Na2H3CO4F [P21/m], -2% biaxial strain in the (010) plane; DFT-r2SCAN; d_max from Na to its first coordination shell: 2.427 Å; perpendicular strain ε⊥ along the (010) normal: 1.214 %
Na2AgBi3S6 [C2/m], (001) plane strained biaxially by -1%; DFT-PBE; d_max from Na to its first coordination shell: 2.999 Å; perpendicular strain ε⊥ along the (001) normal: 1.139 %